Calculated properties

Compound, Space group, System, Functional, Remark, Result
otherwise hydrogen-covered silicon (001)-(2×1) surface with SB steps in the nonrebonded configuration, -, "reaction Cl* + H* → HCl(g) (recombinative desorption) at two neighbouring atoms of a step's edge (Ge-Cl and Ge-H), 4.73 nm² surface cell", rev-vdW-DF2//r2SCAN+rVV10, "not checked against measurements; a state with two lone dangling bonds may have a lower, spin-polarized form; its electronic state is in doubt", "net reaction energy to the desorbed, separated products 2.31 eV; product desorption energy 0.45 eV"
an isolated pair of neutral Na and Ga atoms, -, "lowest electronic state found, classical scattering by the repulsive part of the potential, by centre-of-mass energy", scalar-relativistic MP2, not checked against measurements, elastic momentum-transfer cross section Q_m at 100 eV 2.82 Å²; elastic momentum-transfer cross section Q_m at 300 eV 1.68 Å²; elastic momentum-transfer cross section Q_m at 1000 eV 0.797 Å²; elastic momentum-transfer cross section Q_m at 3000 eV 0.363 Å²
"2×1-reconstructed Si(001), otherwise H-terminated", -, "reaction SiH2Cl2(g) → SiHCl2* + H* (dissociative adsorption) at neighbouring atoms of two dimers in one row (bare Si and bare Si), 2.36 nm² surface cell", RPBE//r2SCAN+rVV10, r2SCAN+rVV10 missed its lab check on barriers; a barrierless path may exist, activation energy from the adsorbed state 0.09 eV; transition state energy with respect to the isolated reactants 0.19 eV; reverse barrier 2.07 eV; overall energy barrier (largest rise from any state to a later one) 0.19 eV
monoclinic hafnium dioxide, "P2₁/c, no. 14", "Ca substitutional on Hf, charge -2, atom: Hf with 7 O at 2.00 to 2.26 Å, 3.3 Å from the defect", PBEsol ΔSCF on r2SCAN geometries, "such values missed their lab check, which had only other elements; the frozen core may make Hf's shifts 10 to 20% too large", Hf 4f XPS chemical shift relative to the defect-free host -0.58 eV
3C-SiC, F-43m, -, RPBE//rev-vdW-DF2, not checked against measurements, G_f at 200 °C (harmonic phonon calculation) -0.168 eV per atom; G_f at 300 °C (harmonic phonon calculation) -0.164 eV per atom; G_f at 400 °C (harmonic phonon calculation) -0.160 eV per atom
transition state of the gas-phase ligand exchange Ir(acac)(CO)2 + Al(C2H5)3 → Ir(C2H5)(CO)2 + Al(C2H5)2(acac), -, singlet path; acac: acetylacetonate, ωB97X-D3(BJ), -, interatomic distance R(Al-O) of the incipient bond 1.88 Å; Mayer bond order of the developing aluminum–oxygen bond 0.50
F_Al defect 2.1 Å beneath the Al/Ru-terminated (110) surface of RuAl, -, -, RPBE on rescaled rev-vdW-DF2 geometries, the same calculation in rev-vdW-DF2 missed its lab check on pure metals, formation energy of substitutional F on the Al site relative to HF(g) − 1/2 H₂(g) and Al(s) 5.82 eV; ΔE_seg (this site minus the equivalent site at 4.2 Å depth) -0.19 eV
gas-phase dissociation SiBr(NMe2)3 → Si(NMe2)3 + Br, -, -, B2GP-PLYP-D3(BJ)//ωB97X-D3(BJ), not checked against measurements, BDE(0 K) 4.36 eV